{"formula": "tetragonal In6As5Sb", "sg": "P-4m2", "xc": "PBEsol", "remark": "doubtful", "lattice thermal conductivity along the c axis at 300 K [W/(m K)]": 9.766}